Computed values

amorphous In-Ga oxide (In:Ga = 1:2), O atom (bonded to 3 Ga; 3.14 Å from the defect) at an O vacancy holding one H (charge -1; as H on metal; the missing O was bonded to 2 In and 2 Ga; nearest metals In at 1.8 Å, Ga at 2.0 Å, In at 2.1 Å, Ga at 2.5 Å and Ga at 3.7 Å) | r2SCAN (remark: not checked against measurements; a learned potential made the glass; metals trap two of the electrons, and in HSE06 such forms are almost never as stable as charge +1; without the cell's charged background, about 0.2 eV higher per unit of positive charge; with the core hole its sign may differ) | initial-state O 1s binding-energy shift (relative to its element's mean in the defect-free film) 0.26 eV | initial-state O 1s binding-energy shift (relative to the same atom without the defect) 0.02 eV
In-Ga-Zn oxide (amorphous, 2:1:3 metal atomic ratio), O atom (bonded to 1 In, 1 Ga and 1 Zn; 3.30 Å from the defect) at interstitial H (charge +1; as a hydroxyl; nearest metals In at 2.7 Å, In at 2.8 Å, Zn at 2.8 Å, Zn at 2.8 Å and Ga at 3.1 Å) | r2SCAN (remark: not checked against measurements; a learned potential made the glass; includes a lasting rearrangement of the glass; without the cell's charged background, about 0.2 eV higher per unit of positive charge; with the core hole its sign may differ) | initial-state O 1s binding-energy shift (relative to its element's mean in the defect-free film) 0.13 eV | initial-state O 1s binding-energy shift (relative to the same atom without the defect) 0.06 eV
amorphous In-Zn oxide (In:Zn = 1:2), O atom (bonded to 2 In and 2 Zn; to 3 In and 1 Zn without the defect; 2.52 Å from the defect) at interstitial H (charge +1; as a hydroxyl; nearest metals Zn at 2.3 Å, Zn at 2.4 Å, In at 2.5 Å, Zn at 2.5 Å and Zn at 2.6 Å) | r2SCAN (remark: not checked against measurements; a learned potential made the glass; without the cell's charged background, about 0.2 eV higher per unit of positive charge; with the core hole its sign may differ) | initial-state O 1s binding-energy shift (relative to its element's mean in the defect-free film) -0.61 eV | initial-state O 1s binding-energy shift (relative to the same atom without the defect) -0.10 eV
amorphous In-Zn oxide (In:Zn = 5:1), O atom (bonded to 3 In; 3.42 Å from the defect) at interstitial H (charge -1; as a hydroxyl; nearest metals In at 2.6 Å, In at 2.6 Å, In at 2.7 Å, Zn at 2.9 Å and In at 2.9 Å) | r2SCAN (remark: not checked against measurements; a learned potential made the glass; it may ionize in a larger cell; metals trap two of the electrons, and in HSE06 such forms are almost never as stable as charge +1; includes a lasting rearrangement of the glass; without the cell's charged background, about 0.2 eV higher per unit of positive charge; with the core hole its sign may differ) | initial-state O 1s binding-energy shift (relative to its element's mean in the defect-free film) 0.18 eV | initial-state O 1s binding-energy shift (relative to the same atom without the defect) 0.05 eV
amorphous Ga-Zn-O with Ga:Zn = 2:1, O atom (bonded to 2 Ga and 1 Zn; 3.17 Å from the defect) at an O vacancy (charge 0; the missing O was bonded to 2 Ga and 1 Zn; nearest metals Zn at 1.5 Å, Ga at 1.6 Å, Ga at 1.8 Å, Ga at 3.1 Å and Ga at 3.3 Å) | r2SCAN (remark: not checked against measurements; a learned potential made the glass; with the core hole its sign may differ) | initial-state O 1s binding-energy shift (relative to its element's mean in the defect-free film) 0.37 eV | initial-state O 1s binding-energy shift (relative to the same atom without the defect) -0.20 eV
amorphous In-Ga-Zn oxide (In:Ga:Zn = 2:3:1), O atom (bonded to 2 In, 1 Ga and 1 Zn; 2.90 Å from the defect) at interstitial H (charge -1; as H on metal; nearest metals In at 1.8 Å, Ga at 1.9 Å, In at 2.5 Å, Zn at 2.6 Å and In at 3.2 Å) | r2SCAN (remark: not checked against measurements; a learned potential made the glass; usually not the lowest form at this charge; without the cell's charged background, about 0.2 eV higher per unit of positive charge; with the core hole its sign may differ) | initial-state O 1s binding-energy shift (relative to its element's mean in the defect-free film) 0.97 eV | initial-state O 1s binding-energy shift (relative to the same atom without the defect) 0.15 eV
amorphous In-Ga-O with In:Ga = 3:1, O atom (bonded to 4 In; 3.58 Å from the defect) at an O vacancy (charge +2; the missing O was bonded to 2 In and 1 Ga; nearest metals In at 2.3 Å, Ga at 2.3 Å, In at 2.4 Å, Ga at 3.2 Å and In at 3.4 Å) | r2SCAN (remark: not checked against measurements; a learned potential made the glass; includes a lasting rearrangement of the glass; without the cell's charged background, about 0.2 eV higher per unit of positive charge; with the core hole its sign may differ) | initial-state O 1s binding-energy shift (relative to its element's mean in the defect-free film) -0.01 eV | initial-state O 1s binding-energy shift (relative to the same atom without the defect) 0.20 eV
amorphous Ga-Zn-O with Ga:Zn = 1:1, O atom (bonded to 1 Ga and 2 Zn; to 2 Ga and 2 Zn without the defect; 3.23 Å from the defect) at interstitial H (charge -1; as a hydroxyl; nearest metals Zn at 2.2 Å, Zn at 2.5 Å, Ga at 2.7 Å, Ga at 2.8 Å and Ga at 3.0 Å) | r2SCAN (remark: not checked against measurements; a learned potential made the glass; metals trap two of the electrons; without the cell's charged background, about 0.2 eV higher per unit of positive charge; with the core hole its sign may differ) | initial-state O 1s binding-energy shift (relative to its element's mean in the defect-free film) -0.17 eV | initial-state O 1s binding-energy shift (relative to the same atom without the defect) 0.00 eV
In-Ga-Zn oxide (amorphous, 1:3:2 metal atomic ratio), O atom (bonded to 1 Ga and 2 Zn; 2.34 Å from the defect) at interstitial H (charge -1; as H on metal; nearest metals Zn at 1.6 Å, Ga at 1.9 Å, Ga at 2.7 Å, Zn at 2.7 Å and Zn at 3.6 Å) | r2SCAN (remark: not checked against measurements; a learned potential made the glass; usually not the lowest form at this charge; without the cell's charged background, about 0.2 eV higher per unit of positive charge; with the core hole its sign may differ) | initial-state O 1s binding-energy shift (relative to its element's mean in the defect-free film) -0.71 eV | initial-state O 1s binding-energy shift (relative to the same atom without the defect) -0.52 eV
amorphous In-Ga oxide (In:Ga = 1:1), O atom (bonded to 3 Ga; 3.93 Å from the defect) at an O vacancy (charge +2; the missing O was bonded to 1 In and 2 Ga; nearest metals Ga at 2.1 Å, In at 2.3 Å, Ga at 2.4 Å, Ga at 3.0 Å and In at 3.5 Å) | r2SCAN (remark: not checked against measurements; a learned potential made the glass; without the cell's charged background, about 0.2 eV higher per unit of positive charge; with the core hole its sign may differ) | initial-state O 1s binding-energy shift (relative to its element's mean in the defect-free film) 0.00 eV | initial-state O 1s binding-energy shift (relative to the same atom without the defect) 0.36 eV
In2O3 in the amorphous phase, O atom (bonded to 4 In; 2.78 Å from the defect) at an O vacancy holding one H (charge +1; as H on metal; the missing O was bonded to 4 In; nearest metals In at 2.2 Å, In at 2.3 Å, In at 2.3 Å, In at 2.6 Å and In at 3.9 Å) | r2SCAN (remark: not checked against measurements; a learned potential made the glass; without the cell's charged background, about 0.2 eV higher per unit of positive charge; with the core hole its sign may differ) | initial-state O 1s binding-energy shift (relative to its element's mean in the defect-free film) 0.73 eV | initial-state O 1s binding-energy shift (relative to the same atom without the defect) 0.30 eV
amorphous In-Ga-O with In:Ga = 1:5, O atom (bonded to 3 Ga; 2.86 Å from the defect) at an O vacancy (charge +2; the missing O was bonded to 1 In and 2 Ga; nearest metals In at 2.3 Å, Ga at 2.5 Å, Ga at 2.9 Å, Ga at 3.1 Å and Ga at 3.3 Å) | r2SCAN (remark: not checked against measurements; a learned potential made the glass; includes a lasting rearrangement of the glass; without the cell's charged background, about 0.2 eV higher per unit of positive charge; with the core hole its sign may differ) | initial-state O 1s binding-energy shift (relative to its element's mean in the defect-free film) 0.02 eV | initial-state O 1s binding-energy shift (relative to the same atom without the defect) 0.02 eV
In-Ga-Zn oxide (amorphous, 3:1:1 metal atomic ratio), O atom (bonded to 2 In and 1 Ga; 3.24 Å from the defect) at an O vacancy with one H 2.9 Å away (charge -1; as H on metal; the missing O was bonded to 2 In, 1 Ga and 1 Zn; the metals nearest to the vacant site are In at 1.4 Å, Ga at 1.7 Å, In at 2.5 Å, Zn at 2.5 Å and In at 3.6 Å) | r2SCAN (remark: not checked against measurements; a learned potential made the glass; metals trap two of the electrons, and in HSE06 such forms are almost never as stable as charge +1; without the cell's charged background, about 0.2 eV higher per unit of positive charge; with the core hole its sign may differ) | initial-state O 1s binding-energy shift (relative to its element's mean in the defect-free film) -0.07 eV | initial-state O 1s binding-energy shift (relative to the same atom without the defect) -0.34 eV
In-Ga-Zn oxide (amorphous, 5:1:6 metal atomic ratio), O atom (bonded to 1 In and 3 Zn; 3.09 Å from the defect) at interstitial H (charge -1; as a hydroxyl; nearest metals Zn at 2.3 Å, In at 2.5 Å, Ga at 2.8 Å, In at 3.0 Å and Zn at 3.2 Å) | r2SCAN (remark: not checked against measurements; a learned potential made the glass; it may ionize in a larger cell; metals trap two of the electrons, and in HSE06 such forms are almost never as stable as charge +1; includes a lasting rearrangement of the glass; without the cell's charged background, about 0.2 eV higher per unit of positive charge; with the core hole its sign may differ) | initial-state O 1s binding-energy shift (relative to its element's mean in the defect-free film) -0.62 eV | initial-state O 1s binding-energy shift (relative to the same atom without the defect) -1.05 eV
amorphous In-Ga-Zn oxide (In:Ga:Zn = 1:2:1), O atom (bonded to 3 Ga; 3.31 Å from the defect) at an O vacancy with one H 2.3 Å away (charge -1; as H on metal; the missing O was bonded to 1 In, 2 Ga and 1 Zn; the metals nearest to the vacant site are Ga at 1.6 Å, In at 1.7 Å, Ga at 2.5 Å, Zn at 2.6 Å and In at 3.7 Å) | r2SCAN (remark: not checked against measurements; a learned potential made the glass; metals trap two of the electrons, and in HSE06 such forms are almost never as stable as charge +1; without the cell's charged background, about 0.2 eV higher per unit of positive charge; with the core hole its sign may differ) | initial-state O 1s binding-energy shift (relative to its element's mean in the defect-free film) -0.28 eV | initial-state O 1s binding-energy shift (relative to the same atom without the defect) -0.29 eV
amorphous In-Zn-O with In:Zn = 2:1, O atom (bonded to 3 In and 1 Zn; to 3 In without the defect; 2.76 Å from the defect) at interstitial H (charge -1; as a hydroxyl; nearest metals Zn at 2.4 Å, In at 2.5 Å, Zn at 2.8 Å, Zn at 2.8 Å and Zn at 2.9 Å) | r2SCAN (remark: not checked against measurements; a learned potential made the glass; it may ionize in a larger cell; metals trap two of the electrons, and in HSE06 such forms are almost never as stable as charge +1; includes a lasting rearrangement of the glass; without the cell's charged background, about 0.2 eV higher per unit of positive charge; with the core hole its sign may differ) | initial-state O 1s binding-energy shift (relative to its element's mean in the defect-free film) 0.34 eV | initial-state O 1s binding-energy shift (relative to the same atom without the defect) 0.48 eV